intermetallic Pt$_{2}$Al$_{3}$ (P-3m1, no. 164) / PBE / D(E) averaged from about 0.2 eV below to about 0.2 eV above E$_{F}$: 0.177 states/eV per atom
platinum nickel silicide (PtNiSi$_{2}$) (Pmn2$_{1}$, no. 31) / PBEsol / D(E) averaged from about 0.2 eV below to about 0.2 eV above E$_{F}$: 0.291 states/eV per atom
platinum germanide (PtGe$_{4}$) (P4/nbm, no. 125) / AM05 / D(E) averaged from about 0.2 eV below to about 0.2 eV above E$_{F}$: 0.396 states/eV per atom
rutile-type palladium(II) fluoride (P4$_{2}$/mnm, no. 136), (001) surface, 3.5 Å thick layer / PBEsol (remark: doubtful) / D(E) averaged from about 0.2 eV below to about 0.2 eV above E$_{F}$: 0.436 states/eV per atom
intermetallic AuCu$_{2}$Sn (Ama2, no. 40), (100) surface, 6.7 Å thick layer / PBE / D(E) averaged from about 0.2 eV below to about 0.2 eV above E$_{F}$: 0.461 states/eV per atom
TiZrCN (P4/mmm), (110) surface, 6.7 Å film / r2SCAN / D(E) averaged from about 0.2 eV below to about 0.2 eV above E$_{F}$: 0.288 states/eV per atom
L12 MgAg$_{3}$ / LDA / D(E) averaged from about 0.2 eV below to about 0.2 eV above E$_{F}$: 0.277 states/eV per atom / ⟨v$_{F}$⟩: 13.01 10⁵ m/s
zirconium dodecaboride (Fm-3m, no. 225), (001) surface, 3.7 Å thick layer / LDA / D(E) averaged from about 0.2 eV below to about 0.2 eV above E$_{F}$: 0.446 states/eV per atom
orthorhombic TiPd martensite, (110) surface, 9.6 Å thick layer / PBE / D(E) averaged from about 0.2 eV below to about 0.2 eV above E$_{F}$: 1.218 states/eV per atom
corundum-type titanium sesquioxide (R-3c, no. 167), (0001) surface, 9.3 Å thick layer / PBEsol / D(E) averaged from about 0.2 eV below to about 0.2 eV above E$_{F}$: 1.013 states/eV per atom
scandium mononitride, (110) film, approx. thickness 10 Å, Ti instead of the outermost Sc / LDA / D(E) averaged from about 0.2 eV below to about 0.2 eV above E$_{F}$: 0.482 states/eV per atom / spin polarisation in the vicinity of the Fermi level: 22.51 % / largest local spin magnetic moment μ$_{spin}$: 0.274 Bohr magnetons
beta-strontium disilicide, (110) surface, 10.9 Å thick layer / r²SCAN+D4 / D(E) averaged from about 0.2 eV below to about 0.2 eV above E$_{F}$: 0.376 states/eV per atom
indium (I4/mmm, no. 139), (001) surface, 15.7 Å thick layer / WC / D(E) averaged from about 0.2 eV below to about 0.2 eV above E$_{F}$: 0.497 states/eV per atom
intermetallic WMo (Cmmm, no. 65), (100) surface, 9.4 Å thick layer / revPBE / D(E) averaged from about 0.2 eV below to about 0.2 eV above E$_{F}$: 0.988 states/eV per atom
hafnium platinum germanide (HfPtGe$_{2}$) (Pmn2$_{1}$, no. 31), (100) surface, 7.7 Å thick layer / PBE / D(E) averaged from about 0.2 eV below to about 0.2 eV above E$_{F}$: 0.670 states/eV per atom
TiNiSi2 (Pmn21), (100) surface, 3.8 Å film / PBE / D(E) averaged from about 0.2 eV below to about 0.2 eV above E$_{F}$: 0.635 states/eV per atom
MnP-type ZrTe (Pnma), (001) surface, 10.6 Å film / PBE / D(E) averaged from about 0.2 eV below to about 0.2 eV above E$_{F}$: 0.904 states/eV per atom
TiNbCN (R3m) / PBE / D(E) averaged from about 0.2 eV below to about 0.2 eV above E$_{F}$: 0.354 states/eV per atom / ⟨v$_{F}$⟩: 6.161 10⁵ m/s
Hf2V2CN3 (C2/m), (010) surface, 6.1 Å film / LDA / D(E) averaged from about 0.2 eV below to about 0.2 eV above E$_{F}$: 0.574 states/eV per atom
hafnium tungsten oxide (HfWO$_{4}$) (Cmmm, no. 65), (010) surface, 10.4 Å thick layer / PBEsol / D(E) averaged from about 0.2 eV below to about 0.2 eV above E$_{F}$: 0.681 states/eV per atom
FeB-type TiSi (Pnma), (100) surface, 12.9 Å film / r2SCAN / D(E) averaged from about 0.2 eV below to about 0.2 eV above E$_{F}$: 0.467 states/eV per atom
intermetallic MgHg$_{2}$ (I4/mmm, no. 139), (100) surface, 7.8 Å thick layer / PBE (remark: doubtful) / D(E) averaged from about 0.2 eV below to about 0.2 eV above E$_{F}$: 0.322 states/eV per atom
face-centered cubic cesium / PBE+D3(BJ) / D(E) averaged from about 0.2 eV below to about 0.2 eV above E$_{F}$: 1.234 states/eV per atom / ⟨v$_{F}$⟩: 5.477 10⁵ m/s
europium(II) telluride (Fm-3m, no. 225) / LDA (remark: doubtful) / D(E) averaged from about 0.2 eV below to about 0.2 eV above E$_{F}$: 0.646 states/eV per atom / spin polarisation in the vicinity of the Fermi level: 81.07 %
Ge2 Si2 W1 Zr1 (Amm2, no. 38), (010) surface, 9.5 Å thick layer / PBE (remark: doubtful) / D(E) averaged from about 0.2 eV below to about 0.2 eV above E$_{F}$: 0.583 states/eV per atom
TaNbN (P3m1), (11-20) surface, 4.6 Å film / PW91 / D(E) averaged from about 0.2 eV below to about 0.2 eV above E$_{F}$: 0.752 states/eV per atom
C2 Nb1 Si1 (P6$_{3}$mc, no. 186), (10-10) surface, 13.8 Å thick layer / r²SCAN+rVV10 / D(E) averaged from about 0.2 eV below to about 0.2 eV above E$_{F}$: 0.255 states/eV per atom
NbSn2 (Fddd), (010) surface, 9.8 Å film / PBEsol / D(E) averaged from about 0.2 eV below to about 0.2 eV above E$_{F}$: 0.672 states/eV per atom
NiAs-type AuSn, (10-10) surface, 15.0 Å thick layer / r2SCAN / D(E) averaged from about 0.2 eV below to about 0.2 eV above E$_{F}$: 0.422 states/eV per atom
Ta2VC3 (Immm), (001) surface, 9.1 Å film / PBE / D(E) averaged from about 0.2 eV below to about 0.2 eV above E$_{F}$: 0.557 states/eV per atom
strontium iron oxide (Sr$_{3}$Fe$_{2}$O$_{5}$) (Immm, no. 71), (010) surface, 5.7 Å thick layer / r2SCAN / D(E) averaged from about 0.2 eV below to about 0.2 eV above E$_{F}$: 0.129 states/eV per atom / spin polarisation in the vicinity of the Fermi level: -74.44 % / largest local spin magnetic moment μ$_{spin}$: 3.147 Bohr magnetons
strontium gold silicide (SrAuSi$_{3}$) (I4mm, no. 107), (100) surface, 8.8 Å thick layer / r2SCAN (remark: doubtful) / D(E) averaged from about 0.2 eV below to about 0.2 eV above E$_{F}$: 0.262 states/eV per atom